{"compound": "clean (1̄11) face of ZrO₂ in the monoclinic phase", "system": "O atom (bonded to H and C, and to Zr of the surface; donating an H bond to O) of intact adsorbed EtOH, coverage 0.75 per nm²", "method": "r²SCAN on r²SCAN+rVV10 geometries", "Bader charge of O (ground state) [e]": -1.28, "Bader charge of O (with the core hole, counting its charge) [e]": -0.77, "adsorbate's gain of Bader electrons with the core hole (which overstates the charge transfer)": 0.21}
{"compound": "cubic ZnSe", "system": "yttrium incorporated on the zinc sublattice, in the growth that favours it most, with chemical potentials relative to the elements of -2.95 eV for Y and 0 eV for Zn", "method": "r²SCAN with HSE06 band edges + a hydrogenic model with r²SCAN's band mass", "remark": "not checked against measurements", "formation energy with Fermi level at valence band top (charge 0) [eV]": 2.28}
{"compound": "Cl₂ on a Ge(100)-(2×1) slab whose dimer atoms each carry one Cl", "system": "coverage 0.78 per nm², intact", "method": "r²SCAN+rVV10", "remark": "at best metastable, as a reacted form is lower in r2SCAN+rVV10", "shortest nonbonded distance from adsorbate Cl to surface Cl [Å]": 3.15, "largest change in Cl-Cl bond length on adsorption [Å]": 0.008}
{"compound": "acid dissociation [RuO(H₂O)₅]²⁺ ⇌ [Ru(OH)₃(H₂O)₃]⁺ + H⁺ in water", "method": "PBE0-D3(BJ)/SMD//B3LYP-D4 with 12 explicit outer waters", "remark": "the same calculation in ωB97M-V/SMD missed its lab check; the method's mean absolute error on like measurements is 2.2 log units", "pKa at 25 °C": -0.6}
{"compound": "GaN:Dy (16.7 cat%), layered hexagonal structure with the layers fixed flat", "system": "stress-free, one quasi-random Ga40Dy8N48 cell", "method": "r²SCAN+rVV10", "mean Bader charge of Ga [e]": 1.66, "mean Bader charge of Dy [e]": 1.91, "mean Bader charge of N [e]": -1.70}
{"compound": "LuAu3Al7", "space_group": "R-3c", "system": "r2SCAN structure", "method": "DFT (r2SCAN)", "mean Fermi velocity [×10⁵ m/s]": 7.23}
{"compound": "aqueous reaction Si(OH)2(OSiH3)(CH=CH2) + H3PO4 → Si(OH)2(CH=CH2)(OP(O)(OH)2) + SiH3(OH)", "system": "undissociated molecules at 1 mol/L in pure water, no explicit solvent", "method": "PBE0-D3(BJ)/SMD//B3LYP-D4", "remark": "checked against only a few measurements", "Gibbs energy of reaction at 25 °C [kJ/mol]": 9.1}
{"compound": "the gas-phase dissociative electron attachment e⁻ + GeF2Br → GeFBr + F⁻", "method": "CCSD(T)//ωB97X-D3(BJ)", "remark": "not checked against measurements", "thermochemical threshold energy at 0 K [eV]": -0.22}
{"compound": "Cu2Al3", "space_group": "P-3m1", "system": "interstitial Al", "method": "PBEsol + dilute-defect thermodynamics", "remark": "not checked against measurements", "effective formation energy at low temperature (stoichiometric crystal) [eV]": 1.30}
{"compound": "polar Pca2₁ phase of HfO₂ with 6.25 cat.% Y and compensating vacancies on 1.56% of O sites", "system": "stress-free, one quasi-random Hf30Y2O63 cell, single domain, axis 1 the long one and 3 along the polarization as counted from fluorite", "method": "DFT (LDA)", "remark": "not checked against measurements", "piezoelectric constant e33 [C/m²]": -1.40, "piezoelectric constant e31 [C/m²]": -1.02, "piezoelectric constant e32 [C/m²]": -1.31, "piezoelectric constant e15 [C/m²]": -0.11, "piezoelectric constant e24 [C/m²]": 0.68}
{"compound": "α-Al₂O₃", "system": "copper incorporated on the aluminum sublattice, charge +1, spin 1/2, about C1 symmetry, nucleus: O with 1 Cu at 1.86 Å and 3 Al at 1.90 to 2.05 Å, 1.86 Å from the atom with the most spin", "method": "DD-PBE0 on HSE06 geometries", "isotropic ¹⁷O hyperfine coupling a [MHz]": -9.75, "axial ¹⁷O hyperfine coupling b (A∥ = a + 2b) [MHz]": 7.29, "quadrupole coupling eQVzz/h of ¹⁷O [MHz]": -9.56, "net spin on the atom (in its Voronoi cell) [electrons]": -0.045}
{"compound": "gas-phase dissociation Ru(EtCp)2 → Ru(EtCp) + EtCp", "method": "ωB97M-V//ωB97X-D3(BJ)", "remark": "not checked against measurements", "bond dissociation energy at 0 K [eV]": 5.91}
{"compound": "Ba:ZrO₂ in the antipolar Pbca phase, 3.12 cation% Ba, with compensating V_O on 1.56% of O sites", "system": "clamped to the polar phase's (001) plane at -2% biaxial strain, in its own lowest orientation, one quasi-random Zr31BaO63 cell", "method": "DFT (LDA)", "remark": "not checked against measurements", "energy relative to the polar Pca21 film [meV per formula unit]": -42.2}
{"compound": "rocksalt MgO", "system": "boron incorporated on the magnesium sublattice, charge 0, spin 1/2, about C3v symmetry, nucleus: O with 5 Mg at 1.96 to 2.06 Å, 2.76 Å from the atom with the most spin, mean of 3 alike", "method": "DD-PBE0 on HSE06 geometries", "isotropic ¹⁷O hyperfine coupling a [MHz]": -41.1, "axial ¹⁷O hyperfine coupling b (A∥ = a + 2b) [MHz]": -4.75, "quadrupole coupling eQVzz/h of ¹⁷O [MHz]": 1.61, "net spin on the atom (in its Voronoi cell) [electrons]": 0.041}
{"compound": "a-Ta₂O₅ surface, OH coverage 4.7 nm⁻²", "system": "reaction O-H* + Ti(OiPr)4 → O-Ti(OiPr)3* + iPrOH (first ligand exchange), 1.27 nm² cell", "method": "HSE06-D3(BJ)//r²SCAN+rVV10", "remark": "not checked against measurements; one patch of a glass that a learned potential made", "adsorption energy before reaction (negative if bound) [eV]": -2.36, "reaction energy (from the separated reactants to the separated products) [eV]": -1.21, "reaction energy (from the separated reactants to the separated products, at the best site found) [eV]": -1.70, "reaction energy (from the separated reactants to the adsorbed products, before desorption) [eV]": -2.12, "desorption energy of the gaseous product [eV]": 0.91}
{"compound": "amorphous In-Ga-Zn-O (In:Ga:Zn = 3:1:2)", "system": "In atom (bonded to 5 O; 3.40 Å from the defect) at interstitial H (charge -1; as H on metal; nearest metals Zn at 1.7 Å, Ga at 1.8 Å, In at 2.6 Å, Ga at 3.2 Å and Zn at 3.2 Å)", "method": "DFT (r2SCAN)", "remark": "such values missed their lab check, which had only other elements; a learned potential made the glass; usually not the lowest form at this charge", "quadrupole coupling C_Q of ¹¹⁵In [MHz]": -294, "field-gradient asymmetry η": 0.56}